NbTa$_2$Mo (F-43m) (with the lattice vectors of NbW$_2$Mo) was studied in HISS, where its calculated VBM–CBM gap equals 0.00 eV. GaAl$_2$BP$_4$ (R3m) was studied in GFN1-xTB (tight binding) (remark: without LO-TO splitting), where its highest Γ-point phonon frequency equals 638 1/cm.